According to rev-vdW-DF2//r²SCAN+rVV10, atomic H adsorbed on amorphous SiO2 with 2.1 OSiMe3 and 2.1 OH per nm² (coverage of 0.69 nm⁻²) (remark: not checked against measurements; one small patch, and a learned potential made the glass; the surface is metastable, as it has a lower form; at best metastable, as a reacted form is lower in r2SCAN+rVV10) has a binding energy to the surface (negative if bound) of -0.10 eV and a ΔE_ads relative to ½ H₂(g) of 2.33 eV.